Simulation summary

According to r2SCAN+D3(BJ), WSSe [Pm] has a formation energy of -0.79 eV/atom.
According to AM05, SnGaSiN₃ [Cc] (remark: doubtful: it includes the strain energy of another functional's geometry) has a formation energy of -0.54 eV/atom.